Calculated properties

At the r2SCAN level, diffusion of the pair of substitutional S and a vacancy on Al sites along the Σ3 (112)[1-10] symmetric tilt grain boundary in CsCl-type NiAl (remark: not checked against measurements; may depend on the cell's width; the defect's lowest form includes an antisite, and might come apart) shows an E_seg relative to the same defect in bulk NiAl (negative = bound) of -0.67 eV.